We ran LDA on MoSe3TaTe (#25) and found that its DOS near EF (about ±0.4 eV) is 0.624 states/eV per atom.
When a neutral bismuth-on-rhodium antisite defect in Bi4Pt2Rh (#12) (28 atoms/cell) is calculated with r2SCAN+SOC, the DOS near EF (about ±0.4 eV) is 0.480 states/eV per atom.